Simulation summary

r2SCAN predicts that tetragonal Ag2Ba2O2Se2Zn in I4/mmm, tetragonal has a per-atom electron population of the occupied Ag(4d) states of 9.9, a barycentre of the filled part of the Ag 4d band referenced to the valence band edge Ev of -3.73 eV, a per-atom electron population of the occupied Ba(5p) states of 5.9, a barycentre of the filled part of the Ba 5p band referenced to the valence band edge Ev of -11.84 eV, a per-atom electron population of the occupied Zn(3d) states of 9.9 and a barycentre of the filled part of the Zn 3d band referenced to the valence band edge Ev of -6.11 eV. r2SCAN predicts that monoclinic Y4InSi (yttrium indium silicide) in P21/m, monoclinic has a per-atom electron population of the occupied Y(4d) states of 2.0, an EF-referenced center of mass of the occupied Y 4d partial DOS of -1.48 eV, a per-atom electron population of the occupied In(5s) states of 1.2, an EF-referenced center of mass of the occupied In 5s partial DOS of -5.61 eV, a per-atom electron population of the occupied In(5p) states of 2.6 and an EF-referenced center of mass of the occupied In 5p partial DOS of -1.53 eV. r2SCAN gives Y2PdAu3Al4 in P-4m2 a per-atom electron population of the occupied Al(3p) states of 2.4 and an EF-referenced center of mass of the occupied Al 3p partial DOS of -3.28 eV. r2SCAN gives rhombohedral La-Sc-Pd-Zn compound LaSc2Pd4Zn in R-3m, rhombohedral a per-atom electron population of the occupied La(5d) states of 2.0, an EF-referenced center of mass of the occupied La 5d partial DOS of -1.96 eV, a per-atom electron population of the occupied La(4f) states of 0.1, an EF-referenced center of mass of the occupied La 4f partial DOS of -1.85 eV, a per-atom electron population of the occupied Sc(3d) states of 1.7 and an EF-referenced center of mass of the occupied Sc 3d partial DOS of -2.58 eV. r²SCAN+U+rVV10 gives monoclinic tribasic copper chloride in P21/m, monoclinic a per-atom electron population of the occupied Cu(3d) states of 9.2, a barycentre of the filled part of the Cu 3d band referenced to the valence band edge Ev of -3.48 eV, a per-atom electron population of the occupied O(2p) states of 5.1, a barycentre of the filled part of the O 2p band referenced to the valence band edge Ev of -4.16 eV, a per-atom electron population of the occupied H(1s) states of 0.3 and a barycentre of the filled part of the H 1s band referenced to the valence band edge Ev of -6.49 eV. r2SCAN gives Tl2PbSnF6 in P1 a per-atom electron population of the occupied Pb(6p) states of 0.8, a barycentre of the filled part of the Pb 6p band referenced to the valence band edge Ev of -3.86 eV, a per-atom electron population of the occupied Sn(5s) states of 1.6, a barycentre of the filled part of the Sn 5s band referenced to the valence band edge Ev of -3.29 eV, a per-atom electron population of the occupied Sn(5p) states of 0.9 and a barycentre of the filled part of the Sn 5p band referenced to the valence band edge Ev of -3.38 eV. r²SCAN+U predicts that orthorhombic ZnNpO4 (zinc neptunium oxide) in Cmmm, orthorhombic has a per-atom electron population of the occupied Zn(3d) states of 9.9, a barycentre of the filled part of the Zn 3d band referenced to the valence band edge Ev of -4.63 eV, a per-atom electron population of the occupied Np(6d) states of 1.6, a barycentre of the filled part of the Np 6d band referenced to the valence band edge Ev of -3.58 eV, a per-atom electron population of the occupied Np(5f) states of 3.6 and a barycentre of the filled part of the Np 5f band referenced to the valence band edge Ev of -1.53 eV. r2SCAN predicts that NbVGeC in P-3m1 has a per-atom electron population of the occupied Nb(4d) states of 4.1, an EF-referenced center of mass of the occupied Nb 4d partial DOS of -3.62 eV, a per-atom electron population of the occupied V(3d) states of 3.9, an EF-referenced center of mass of the occupied V 3d partial DOS of -2.65 eV, a per-atom electron population of the occupied Ge(4s) states of 1.4 and an EF-referenced center of mass of the occupied Ge 4s partial DOS of -9.05 eV.